DFT results

Q: What does ωB97M-V/SMD//B3LYP-D4 with no outer waters give for [Cu(C6H4O2)2]³⁻(aq) (roughly seesaw, singlet, ligand bound by 4 phenolic O; ligand, in any protonation state: catecholate)?
A: The intrinsic atomic orbital charge on Cu is 0.66 e and the mean intrinsic atomic orbital charge per catecholate ligand is -1.83 e.

Task: estimate the ωB97M-V/SMD//B3LYP-D4 with no outer waters result for aqueous [Cu(HO2)(H2O)5]²⁺ (octahedral, triplet, ligand bound by 1 OH, protonated at coordinated O; ligand, in any protonation state: peroxide) (remark: a ligand is largely a radical, so the oxidation state is only formal).
Answer: intrinsic atomic orbital charge on Cu 1.48 e, intrinsic atomic orbital charge on the HO2 ligand 0.03 e, mean intrinsic atomic orbital charge per water ligand 0.10 e, intrinsic atomic orbital charge on the most positive H 0.449 e and spin population on Cu 0.80